1. NbTe2 [Pa-3], in the ReTe2 lattice: GGA-PBEsol D(E) averaged from about 0.4 eV below to about 0.4 eV above E_F 1.172 states/eV per atom